Ga5P3Se3 [Pm] was studied in GGA-PBEsol, where its calculated widest gap near the Fermi level equals 0.631 eV and its calculated gap between filled and empty levels equals 0.631 eV.
CuZnAs [P63mc] was studied in PET-OMat-S (machine-learned potential), where its volume equals 18.5 Å³ per atom.
Ga2AlN2P [Imm2] was studied in r2SCAN+SOC (remark: doubtful: it includes the strain energy of another functional's geometry), where its formation energy equals -0.62 eV per atom.
ordered Fe5Ga0.5Al2.5 [C2] was studied in BEEF-vdW, where its density of states within about 0.4 eV of the Fermi level equals 0.747 states/eV per atom, its spin polarisation near the Fermi level equals -46.15 % and its largest spin moment on one atom equals 2.419 μB.
Within HSE, LuTlS2 [R-3m] is found to have a calculated widest gap near the Fermi level of 1.783 eV and a calculated gap between filled and empty levels of 1.783 eV.
A Te(Zn)[0] center (site 2 of 3) in Hg2Zn5Te7 [I-4m2] (supercell size: 28 atoms, reference: pure elements) was studied in PET-MAD-S 1.6 (machine-learned potential), where its formation energy equals 2.95 eV.
GeSe [Cm] was studied in r²SCAN, where its lattice constant a equals 6.978 Å, its lattice constant b equals 14.38 Å and its lattice constant c equals 3.725 Å.
A (111)-oriented surface of Ca2Rh6B [Fm-3m] (4.7 Å thick) was studied in PBEsol+DMFT, where its calculated band gap equals 0.00 eV.
A sheet of LuScS2Br2 [Pmm2] (2 layers) was studied in MACE-MPA-0+D3(BJ) (machine-learned potential), where its cleavage energy equals 0.28 J/m².
Ni3Sb2As2 [P21/c] was studied in r2SCAN+rVV10, where its density of states within about 0.4 eV of the Fermi level equals 0.479 states/eV per atom.
As substituting for Se in Cu2HgGeS3Se [Cm] (1 in 4) was studied in r2SCAN+SOC (remark: doubtful: it includes the strain energy of another functional's geometry), where its substitution energy equals 0.91 eV.
Within r²SCAN, a Va(S)[0] center (site 8 of 8) in a sheet of HfZr2TiS8 (cell size N_atoms = 36) (remark: doubtful) is found to have an electron affinity of 5.21 eV.
A Va(C)[0] center (site 2 of 3) in Ta5Ti3C8 [C2/m] (cell size N_atoms = 32) was studied in r²SCAN, where its mean outward shift of the defect site's first shell of neighbours equals 0.092 Å and its largest shift of a host atom equals 0.118 Å.
HfNi6Zn [P-6m2] was studied in GGA-PBEsol, where its bulk modulus equals 195 GPa.
A Pd(In)[0] center (next to 3 Au and 6 Pd) in PdNiAuIn2 [P3m1] (cell size N_atoms = 30) was studied in GGA-PBEsol, where its density of states within about 0.4 eV of the Fermi level equals 0.501 states/eV per atom.
A (10-10)-oriented surface of SrAl [P63/mmc] (7.7 Å thick) was studied in GGA-PBEsol, where its density of states within about 0.2 eV of the Fermi level equals 1.232 states/eV per atom.
The (110) surface of MgHf3N [Cmcm] (12.5 Å film) was studied in BEEF-vdW, where its density of states within about 0.2 eV of the Fermi level equals 0.867 states/eV per atom.
The (11-20) surface of Nb3VN4 [P3m1] (6.2 Å film) was studied in HSE12+SOC, where its ionization energy equals 4.23 eV.
Within HSE, a (010)-oriented surface of ZrCuGaSe3 [Cmcm] (13.4 Å thick) is found to have a calculated smallest direct gap of 1.103 eV.
WRu4 [I4/m] was studied in PET-OMat-S (machine-learned potential), where its elastic constant C44 equals 204.7 GPa, its highest zone-centre vibration of the computed cell equals 191.0 cm⁻¹, its Poisson's ratio (Hill average) equals 0.276, its longitudinal speed of sound in a polycrystal equals 5.972 km/s, its transverse speed of sound in a polycrystal equals 3.323 km/s and its elastic Debye temperature equals 454.0 K.
Within PET-OMat-S (machine-learned potential), a Ti(Zr) center (9-fold site) in Zr2Ni2Si3 [P21/m] (1 in every 8 substituted) is found to have a substitution energy of 0.95 eV.
Within r2SCAN+D3(BJ), Zn substituting for Ta in B-Ta2O5 [C2/c] (1 in 12) is found to have a net spin moment of the cell of 3 μB and a largest spin moment on one atom of 1.077 μB.
Within rMS-RPBEl, a Se(i)[0] center in ordered Zr0.2Ti0.8Se2 [P-3m1] (cell size N_atoms = 45) is found to have a density of states within about 0.4 eV of the Fermi level of 0.286 states/eV per atom.
The (11-20) surface of InAl3As2Sb2 [P3m1] (10.6 Å film) was studied in optB88-vdW, where its calculated smallest direct gap equals 1.075 eV.